DFT results

Formula & System & Theory & Mean d(C-W) of the bonds to the surface [angstrom] & Mean d(S-W) of the bonds to the surface [angstrom] & Mean net Bader charge of the largest adsorbed fragment per molecule [e] & Inhibitor-induced change in the dipole moment of the cell, relative to the uninhibited surface, positive if its positive end points away from the surface [e Å] \\
\hline
clean W(110) & inhibitor layer of thiophene (bound by thiophene → C4H4S*), 0.7 molecules per nm² in a 1.48 nm² surface cell & r2SCAN+rVV10 & 2.28 & 2.62 & -1.66 & 0.39 \\